Calculated properties

At the PBEsol ΔSCF on r2SCAN+rVV10 geometries level, an N atom (bonded to N, and to Hf of the surface) of intact adsorbed N2 on pristine monoclinic HfO₂(001) (adsorbed at an areal density of 0.95/nm²) (remark: its lab check passed, but had no case like this; the surface is metastable, as it has a lower form; less sure, as electrons probably drifted into a level that the hole pulls down) shows a N 1s binding energy (referenced to the vacuum level of the adsorbate-free surface, calibrated to one measured line) of 408.24 eV.

At the DD-r2SCAN + one-dimensional multiphonon theory with HSE06 coupling level, the Sn–F complex (Sn_Si–Fᵢ) in diamond cubic elemental silicon (overall spin moment 1 μB when the defect charge is 0, 0 μB when it is -1, metastable arrangement when it is 0) (remark: one charge is never the lowest (negative U); from an extrapolated curve; other routes probably dominate; such values missed their lab check badly, and real capture can be far faster) shows a direct NMP electron capture cross section, 300 K, charge state 0 of 9.8e-23 cm².

At the r2SCAN+rVV10 on r2SCAN geometries level, the recoil ejection of Si(CH3) from the surface of α-cristobalite SiO2(101) with 4.9 Si-CH3 per nm² (1.63 nm² cell, 0 K, initial velocity along the outward normal given to the whole Si(CH₃) unit, which is anchored by 3 Si-O bonds and whose Si sits 2.42 Å below the top atom) (remark: not checked against measurements) shows a ΔE for removal of neutral Si(CH₃) to infinity (all atoms frozen) of 16.51 eV.

According to r²SCAN, Os dissolved in hexagonal niobium(III) nitride (P6̄m2) (chemical potentials bounded by the elemental phases or spontaneous vacancy formation, competing compounds not considered) (remark: not checked against measurements) has an equilibrium interstitial diffusion activation energy Q in the Nb-rich limit, measured from its lowest-energy site of 8.58 eV and an equilibrium interstitial diffusion activation energy Q in the N-rich limit, measured from its lowest-energy site of 11.24 eV.

At the PBEsol on HSE06 geometries level, the Fe–Mg complex (Fe_Ga–Mg_Ga) in monoclinic gallium sesquioxide (charge -1, spin 5/2, on the Ga site with 6 O at a mean 2.00 Å and the Ga site with 6 O at a mean 2.00 Å, about C1 symmetry, nucleus: O with 2 Ga at 1.83 to 1.93 Å and 1 Fe at 1.99 Å, 1.99 Å from the atom with the most spin) shows a ¹⁷O isotropic hyperfine coupling constant of -13.4 MHz, an anisotropic ¹⁷O hyperfine coupling constant b (A∥ = a + 2b) of -2.19 MHz, a ¹⁷O NQCC of 4.04 MHz and a ∫(ρ↑ − ρ↓) dV over the atom's Voronoi cell of 0.152 electrons.

According to r2SCAN+rVV10//rev-vdW-DF2, H₂O₂(ads) on Cl-precovered Ir(111) with an Cl areal density of 7.8 × 10^14 cm⁻² (lateral cell area: 1.03 nm²) (remark: the same calculation in rev-vdW-DF2 missed its lab check on clean surfaces; the layer rearranges into a higher form than its reference, and a lower one may exist; the search may have missed a lower arrangement of the layer) has an adsorption energy (negative values indicate binding) of -0.80 eV and an adsorption energy relative to that on the clean surface (positive = destabilized) of 0.04 eV.

At the r2SCAN+rVV10 level, the band of the Al-O stretch of OH bonded to two Al (3 modes per cell) at the reacting site after the step O-SiMe3* + Al2Me6 → O-Al2Me5* + SiMe4 (earlier: SiMe3(NMe2) binds at O-H and loses NMe2 as HNMe2) on surface-hydroxylated α-Al₂O₃(0001) with bridge-bonded OH at an areal density of 15.3 nm⁻² (A_cell = 1.4 nm²) (remark: not checked against measurements; the product may have lower forms; less sure, as it couples to atoms that were held) shows an integrated IR absorption intensity per cell, polarised along the surface normal of 61 km/mol.

According to r2SCAN ΔSCF on r2SCAN+rVV10 geometries, a surface Ru atom (bonded to O and 9 Ru, and to O of the adsorbate; 1.1 Å below the adsorbate-free surface's top heavy atom) beside intact adsorbed (3-aminopropyl)triethoxysilane on (2×2)-O_hcp/Ru(0001) at θ_O = 0.25 (adsorbed at an areal density of 0.57/nm²) (remark: its lab check passed, but had no case like this) has a Ru 3d5/2 binding energy (referenced to the Fermi level, calibrated to one measured line) of 280.14 eV, a binding energy offset of the ruthenium 3d5/2 photoemission peak from the substrate's own peak of 0.15 eV, an initial-state contribution to the Ru 3d5/2 core-level shift relative to the substrate peak of 0.21 eV and a final-state (screening) contribution to the Ru 3d5/2 binding energy shift from the substrate line of -0.06 eV.

According to PBEsol on r2SCAN geometries, Sb dissolved in tetragonal tungsten silicide (I4/mmm) (chemical potentials bounded by the elemental phases or spontaneous vacancy formation, competing compounds not considered) (remark: the same calculation in r2SCAN missed its lab check; may not be converged with the cell's size; this route is in doubt) has an activation energy for Si-vacancy-mediated diffusion at equilibrium under W-rich conditions, referenced to the most stable site of 1.67 eV and an equilibrium activation energy Q for diffusion via Si vacancies in the Si-rich limit, measured from its lowest-energy site of 2.34 eV.

According to HSE06 ΔSCF on r2SCAN+rVV10 geometries, a surface Al atom (bonded to 3 N, and to O of the adsorbate; 0.1 Å above the adsorbate-free surface's top heavy atom) beside intact adsorbed hexafluoroacetylacetone (enol) on bare (101̄0) face of AlN (adsorbed at an areal density of 1.08/nm²) (remark: its lab check passed, but had no case like this; its calibration, in a metal, may not carry over; at best metastable, as a reacted form is lower) has an Al 2p3/2 binding energy (referenced to the vacuum level of the adsorbate-free surface, calibrated to one measured line) of 78.49 eV.

At the harmonic transition-state theory on rev-vdW-DF2 level, the decomposition of adsorbed AlCp(CH₃CH(CH₂)CH₃)2 to adsorbed AlCp(CH₃CH(CH₂)CH₃) and adsorbed CH₃CH(CH₂)CH₃ on the Al/Ru-terminated (110) surface of RuAl (remark: this method missed its lab check on barriers; an adsorbate's ring lies on the surface, and has nearly left its metal; the barrier may be too low, as DFT didn't follow the whole path) shows a base-10 logarithm of the forward reaction rate constant in s⁻¹ at 200 °C of 6.3, a base-10 logarithm of the forward reaction rate constant in s⁻¹ at 300 °C of 7.5, a base-10 logarithm of the forward reaction rate constant in s⁻¹ at 400 °C of 8.4 and a log10 k_b (s⁻¹ per site, unit coverages) at 300 °C of 5.6.

At the r2SCAN-D4/SMD//B3LYP-D4 level, the breaking by water, helped by NH₃, of the Si-Si bond of an edge Si(OH)₂-Si on a ten-atom silicon cage capped with H (a (100)-face cluster model of silicon), in aqueous solution (3 added explicit waters, c(etchant) = 1 mol/L, along the associative path) (remark: this method missed its lab check) shows a ΔG(separated reactants → reactant complex) at 25 °C of -4.2 kJ mol⁻¹, a Gibbs energy of activation for TS1 measured from the separated reactants (Si-O formation and H transfer, 25 °C) of 36.6 kJ mol⁻¹, a relative free energy ΔG of the adduct IM1 at 25 °C (separated reactants taken as zero) of 28.0 kJ mol⁻¹, a G(TS2) − G(separated reactants) for the Si–Si bond-breaking step at 25 °C of 28.9 kJ mol⁻¹, a ΔG of the second intermediate vs. separated reactants (bond broken, new group bound to the center, 25 °C) of -0.9 kJ mol⁻¹ and a free energy of the H-transfer transition state TS3 relative to the isolated reactants at 25 °C of 0.6 kJ mol⁻¹.

According to HSE, the Mn–Sc complex (Mn_Ga–Sc_Ga) in alpha-gallium mononitride (charge +1, spin 3/2, about Cs symmetry, nucleus: Sc with 4 N at 2.04 to 2.12 Å, part of the defect, 3.16 Å from the atom with the most spin) (remark: not checked against measurements; the sign means little, as η is near 1) has a scandium-45 quadrupole coupling constant (QCC) of 6.02 MHz and a η_Q of 0.92.

At the r²SCAN level, an O atom (bonded to 2 In and 2 Ga; 3.28 Å from the defect) at an O vacancy (charge 0; the missing O was bonded to 1 In and 2 Ga; nearest metals Ga at 1.6 Å, Ga at 1.8 Å, In at 2.5 Å, Ga at 3.0 Å and Zn at 3.2 Å) in amorphous 1:3:2 indium-gallium-zinc oxide (remark: not checked against measurements; a learned potential made the glass; with the core hole its sign may differ) shows an O 1s binding energy shift in the initial-state approximation, relative to the O mean in the pristine film of 0.06 eV and an O 1s binding energy shift in the initial-state approximation, relative to the same atom without the defect of -0.15 eV.

According to r2SCAN+rVV10, the reaction OH* + EtOH → OEt* + H2O (surface group's replacement) on a-InGaZnO₄ at a surface coverage of 6.9 OH/nm² (lateral cell size 1.16 nm²) (remark: not checked against measurements; one patch of a glass that a learned potential made; the barrier may be largely the molecule's release from another site) has a ΔE‡ relative to the adsorbed reactants of 0.70 eV, a transition state energy E_TS referenced to the non-interacting reactants of -0.48 eV, a back-reaction barrier from the surface-bound products of 0.37 eV and an overall activation energy (maximum energy increase from any state to any later state, including desorption) of 1.19 eV.

According to detailed balance with unit sticking on rev-vdW-DF2, Rh(acac)(CO)₂* on the Rh(100) surface (acac: acetylacetonate) (remark: this method missed its lab check on binding energies) has a log10 k_des (s⁻¹) at 200 °C of -23.7, a log10 k_des (s⁻¹) at 300 °C of -16.1 and a log10 k_des (s⁻¹) at 400 °C of -10.8.